DFT results

ωB97M-V/SMD//B3LYP-D4 with 12 explicit outer waters run on the aqueous half-reaction [Sn(H2PO4)(OH)3(H2O)2] + 2 e⁻ ⇌ [Sn(HPO4)(OH)2]²⁻ + 3 H2O, ligand, in any protonation state: phosphate (remark: the method's mean absolute error on like measurements is 0.19 V) finished: E⁰ vs. standard hydrogen electrode = -0.16 V
DFT (r2SCAN) run on AlN, pair made of a H interstitial and a Ga-for-Al substitution, charge +1, atom: Al with 4 N at 1.83 to 2.09 Å and 3 Al at 2.58 to 2.59 Å, 2.0 Å from the defect finished: ground-state Bader charge of Al = 2.40 e, Bader charge difference Δq of Al (defective minus pristine crystal) = -0.01 e
HSE06 on r²SCAN+rVV10 geometries run on anatase TiO2 with 1 Ca for Ti and 2 interstitial H in 8 formula units, lowest arrangement found, stress-free, space group P1 (remark: not checked against measurements) finished: calculated energy band gap = 3.82 eV
PBEsol ΔSCF on r²SCAN+rVV10 geometries run on O(2×1)/Mo(110) with threefold-hollow adsorption at θ_O = 0.5, C atom (bonded to H, 2 C and Ru; one of 6 alike) of intact adsorbed (benzene)(1,3-cyclohexadiene)ruthenium, adsorbed at a surface density of 0.89 × 10¹⁴ per cm² (remark: not checked against measurements; partly dissociated, with a bond stretched by over 18%; at best metastable, as a reacted form is lower) finished: core-level C 1s binding-energy shift (relative to C bonded to H, 2 C and Ru in gaseous Ru(C6H6)(chd), 1.42, 1.43 and 2.13 Å from its heavy neighbours, after adding the adsorbate-free surface's work function) = -0.35 eV
r²SCAN on r²SCAN+rVV10 geometries run on adsorbate-free Cu (111) facet, surface Cu atom (bonded to 9 Cu, and to Co of the adsorbate; level with the adsorbate-free surface's top heavy atom) beside intact adsorbed CoCp(CO)2, adsorbed at a surface density of 1.14 × 10¹⁴ per cm² finished: Bader charge on Cu in the ground state = -0.01 e, q_Bader(Cu) with the core hole (hole charge included) = 0.50 e
harmonic transition-state theory on optB88-vdW//rev-vdW-DF2 run on Si₃H₈(a) + Cl(a) → SiH₃SiH₂SiH₂(a) + HCl(a) reaction on the Si-terminated (10-11) slab of hexagonal MoSi₂ (remark: the same calculation in rev-vdW-DF2 missed its lab check on barriers; a bond is so stretched that an adsorbate may be little more than its pieces; a lower path, on which other bonds change too, may exist) finished: log10(k_rev/s⁻¹) at 300 °C, per site at unit coverages = 1.6
r²SCAN+rVV10//rev-vdW-DF2 run on the reaction C6H6* + O* → cyclo[CCHCHCHCHCH]* + OH* on Rh(211) (remark: not checked against measurements; the slab's lower magnetic state isn't used) finished: reaction energy with each species adsorbed separately = -0.08 eV
r²SCAN + Boltzmann transport with a constant mean free path run on Lu2Ni3Si5 (space group Ibam), r2SCAN structure, axes c < a < b (remark: not checked against measurements) finished: transverse ordinary magnetoresistance Δρ/ρ0 (three-axis mean, B × mean free path = 100 T·nm) = 4.5 %, transverse ordinary magnetoresistance Δρ/ρ0 (three-axis mean, B × mean free path = 1000 T·nm) = 99 %, longitudinal orbital MR (three-axis average, field × mean free path = 100 T nm) = 2.1 %, longitudinal orbital MR (three-axis average, field × mean free path = 1000 T nm) = 34 %
DFT (r2SCAN) run on GaN (wurtzite), Li content 16.7% and Nb content 16.7% of cation sites, zero external stress, random alloy modelled by one Ga₃₂Li₈Nb₈N₄₈ SQS (remark: not checked against measurements; the gap is narrow, which makes responses unsure) finished: static dielectric constant perpendicular to c at fixed strain = 13.13, ε33^S (static) = 18.17
DFT (r2SCAN) run on GaAs (space group F-43m, cubic), C substituting for As at the As-core Lomer edge dislocation, Burgers vector 1/2⟨110⟩, line along ⟨110⟩, glide plane (001), core structure: 5/7 ring, one defect per 16.0 Å of line (remark: this method missed its lab check in Si; the clean dislocation would itself be charged; includes the potential of a charged line, which depends on the cell; the crystal between the cell's cores is strongly sheared) finished: binding energy to the dislocation in charge state -1 (positive = attractive) = 1.44 eV
DD-r²SCAN run on ZnGaInO₄ (space group P2/m, monoclinic), pair made of an O monovacancy and a Si-for-Ga substitution, ordered cations, at the O site with nearest neighbours 1 Ga + 3 In (d_avg = 2.15 Å), spin moment 0 μB in the +3 charge state and 1 μB in the +2 charge state (remark: one charge is never the lowest (negative U); the pair isn't bound at some charges) finished: configuration coordinate displacement ΔQ for the +3/+2 transition = 3.73 amu^½ Å, maximum displacement of any atom between the q = +3 and q = +2 geometries = 0.18 Å
DFT (r2SCAN) run on Co₂ZrSi₂ (space group I4/mmm, tetragonal), r²SCAN geometry finished: ρ₀λ product along a (constant mean free path approximation) = 16.8 ×10⁻¹⁶ Ω m², resistivity–mean free path product for transport along c, constant-λ approximation = 8.70 ×10⁻¹⁶ Ω m², ρ·λ (constant-MFP model, with ρ taken as 3/Tr σ) = 12.8 ×10⁻¹⁶ Ω m²
hybrid DFT (HSE06) run on substitutional defect (NH₃)_S in an unsupported 2H-MoS₂ monolayer (remark: the same atoms are lower as another defect; not checked against measurements) finished: formation energy when neutral (from N2 gas, H2 gas and α-S) = 1.82 eV
scalar-relativistic Hartree-Fock run on an isolated pair of neutral Mn and Ir atoms, lowest electronic state found, relative to the separate atoms (remark: not checked against measurements; lacks spin-orbit coupling, which matters here) finished: interatomic potential at 1 Å = 143.9 eV, interatomic potential at 1.1 Å = 89.27 eV, interatomic potential at 1.2 Å = 56.28 eV, interatomic potential at 1.3 Å = 36.52 eV, interatomic potential at 1.4 Å = 24.94 eV, interatomic potential at 1.5 Å = 17.27 eV
rev-vdW-DF2 run on cyclo[C(CF₃)CHC(CF₃)OSiHO]* on Ir(211) finished: intra-adsorbate Si–H bond length = 1.48 Å
HSE06 on r²SCAN+rVV10 geometries run on La-doped layered hexagonal Al₀.₇₅Sc₀.₂₅N (16.7% of cation sites, layers held flat), wz (0001) in-plane lattice, ε∥ = +3%, 1 SQS, Al₂₈Sc₁₂La₈N₄₈ (remark: this method missed its lab check) finished: calculated energy band gap (counting any defect levels) = 2.21 eV
LAK ΔSCF on r²SCAN geometries run on amorphous In-Zn oxide (In:Zn = 1:1), In atom (neighbours O at 2.14, 2.17, 2.25, 2.32 and 2.41 Å; H at 1.81 Å; nearest metal Zn at 3.06 Å; 1.81 Å from the defect) at an O vacancy holding two H (charge 0; as two H on metals; the missing O was bonded to 4 In; nearest metals In at 2.1 Å, In at 2.2 Å, In at 2.2 Å, In at 2.3 Å and Zn at 3.5 Å) (remark: not checked against measurements; a learned potential made the glass) finished: In 3d core-level binding energy shift relative to the In average in the defect-free film = -0.05 eV
PBE0-D3(BJ)//ωB97X-D3(BJ) run on removal of one fluorine atom from an isolated ZrF₄(PH₃) molecule to leave ZrF₃(PH₃) (remark: not checked against measurements) finished: bond dissociation energy (BDE) at 0 K = 6.52 eV
PBE0-D3(BJ)//ωB97X-D3(BJ) run on reactant complex of the gas-phase reaction Si(CH3)3(NHSi(CH3)3) + B(OH)(OSiH3)2 → Si(CH3)3(OB(OSiH3)2) + Si(CH3)3(NH2), singlet; second reactant: a molecular model of boron's hydroxyl; surface modeled: silica (remark: not checked against measurements) finished: enthalpy minus the summed enthalpies of the isolated reactants, all at 298 K = -39.3 kJ/mol
RPBE on r²SCAN+rVV10 geometries run on one Pd atom on free-standing monolayer 1T-PtSe2 with one Pt vacancy (remark: not checked against measurements; may not be converged; a trap on the path costs more to leave; the highest hop lies on one face, not in the crossing) finished: penetration barrier from above, relative to the landing site = 0.20 eV, out-of-plane diffusion barrier across the sheet from the bottom side, from the landing site = 1.57 eV
hybrid DFT (HSE06) run on substitutional defect Ge_Sn in an unsupported SnO sheet one monolayer thick finished: stable charge state at midgap Fermi level = 0.00 e, most positive stable charge state = 2 e, lowest stable charge state = 0.00 e
scalar-relativistic ωB97M-V run on isolated Zr⁰–Bi⁰ atom pair, lowest electronic state found, relative to the separated-atom limit (remark: not checked against measurements) finished: interatomic potential at 0.35 Å = 11118.2 eV, interatomic potential at 0.4 Å = 7656.2 eV, interatomic potential at 0.45 Å = 5363.6 eV, interatomic potential at 0.5 Å = 3849.4 eV, interatomic potential at 0.6 Å = 2133.9 eV, interatomic potential at 0.7 Å = 1257.0 eV
DFT (r2SCAN) run on amorphous indium gallium zinc oxide with an atomic ratio of In:Ga:Zn = 2:1:1, O atom (bonded to 3 In; 3.98 Å from the defect) at an O vacancy holding one H (charge +1; as H on metal; the missing O was bonded to 1 In, 1 Ga and 1 Zn; nearest metals Ga at 1.7 Å, Zn at 2.1 Å, In at 2.1 Å, In at 3.6 Å and In at 3.8 Å) (remark: not checked against measurements; a learned potential made the glass; without the cell's charged background, about 0.2 eV higher per unit of positive charge; with the core hole its sign may differ) finished: initial-state O 1s core-level binding energy shift relative to the O average in the defect-free film = -0.20 eV, initial-state oxygen 1s core-electron binding energy minus that of the same atom without the defect = -0.03 eV
DFT (r2SCAN) run on amorphous gallium-zinc oxide (1:5 Ga:Zn), Zn atom (bonded to 4 O at 1.92 to 2.05 Å), defect-free, melt-quenched sample 2 (remark: such values missed their lab check; a learned potential made the glass) finished: ⁶⁷Zn C_Q = 22.2 MHz, ηQ = 0.36
r²SCAN+rVV10 run on Ru(0001), with a quarter layer of O in hcp hollows (2×2), reaction Pt(MeCp)Me3 → Pt(MeCp)Me2* + Me* (dissociative adsorption), 1.01 nm² cell finished: zero-point vibrational energy (ZPVE) correction to the barrier height, measured from the adsorbed state = -0.10 eV, ZPE(TS) − ZPE(separated reactants) = -0.10 eV, ZPE(adsorbed state before reaction) − ZPE(separated reactants) = 0.00 eV, difference in zero-point energy between the product and the separated reactants (product minus reactants) = -0.05 eV
DFT (LDA) run on B1-phase GaN with Sc occupying 12.5% of cation sites, zero external stress, random alloy modelled by one Ga₄₂Sc₆N₄₈ SQS (remark: the same calculation in r2SCAN+rVV10 missed its lab check) finished: E − Ewz = 643.7 meV per formula unit
ωB97M-V//ωB97X-D3(BJ) run on the gas-phase dissociation GaMe2Br⁻ → GaMe2⁻ + Br (remark: not checked against measurements) finished: 0 K dissociation energy = 3.57 eV
transition-state theory on ωB97M-V//r²SCAN+rVV10 run on a-TiO₂ with a surface OH coverage of 4.1 per nm², reaction C5H13O3Si* + H* → C5H14O3Si at a full inhibitor layer of trimethoxy(propyl)silane (bound by Si(nPr)(OMe)3 + H* → SiC5H13O2* + CH4O; 2.0 per nm²), cell footprint 1.46 nm² (remark: r2SCAN+rVV10 missed its lab check on layers' densities and losses; one patch of a glass that a learned potential made; the loss may only thin the layer; with estimated vibrations) finished: log10 of the site-normalized net reaction rate in s⁻¹ at 150 °C, with competing channels neglected = -13.2, log10 of the site-normalized net reaction rate in s⁻¹ at 250 °C, with competing channels neglected = -6.8, log10 of the site-normalized net reaction rate in s⁻¹ at 350 °C, with competing channels neglected = -2.5, log10 of the site-normalized net reaction rate in s⁻¹ at 450 °C, with competing channels neglected = 0.5
transition-state theory on rev-vdW-DF2//r²SCAN+rVV10 run on a-Si₃N₄ surface bearing 4.3 NH₂ groups and 4.3 NH groups per nm², HfCl4 adsorbed on a full inhibitor layer of methanesulfonic acid (bound by MeSO3H + NH2* → CH3SO3* + NH3; 3.4 per nm²), less one molecule per cell,, 1.16 nm² periodic slab, gas held at 10 Pa (remark: not checked against measurements; a better pose may have been missed; one patch of a glass that a learned potential made; the slab has a lower form; with estimated vibrations) finished: common logarithm of the fraction of sites occupied by the intact molecule at equilibrium at 250 °C, disregarding reactions = -3.8
hybrid DFT (HSE06) run on monoclinic ZrO₂, pair made of a Zr monovacancy and an O monovacancy, charge -1, spin 1/2, on the O site with 3 Zr at a mean 2.09 Å, about C1 symmetry, nucleus: Zr with 7 O at 2.02 to 2.29 Å, 2.15 Å from the atom with the most spin (remark: this charge is never the stable one; the isotropic part lacks core polarization) finished: ⁹¹Zr dipolar hyperfine term T (A∥ = a_iso + 2T) = 0.82 MHz
r²SCAN+rVV10 run on tetragonal (P42/nmc) HfO2 with Gd on 12.5% of the cation sites, Si on 6.25% of the cation sites and compensating vacancies on 3.12% of the O sites, stress-free, one quasi-random Hf26Gd4Si2O62 cell (remark: the tetragonal cell is distorted, and is tetragonal only on average) finished: average Bader charge of Gd = 2.21 e, average Bader charge of Hf = 2.73 e, average Bader charge of Si = 3.31 e, average Bader charge of O = -1.40 e
r²SCAN with semicore states run on amorphous indium-gallium oxide (1:5 In:Ga), O atom (bonded to 3 Ga at 1.82 to 1.97 Å) (the lower in coupling of 2 such), defect-free, melt-quenched sample 2 (remark: such values missed their lab check; a learned potential made the glass) finished: oxygen-17 quadrupolar coupling C_Q = 5.37 MHz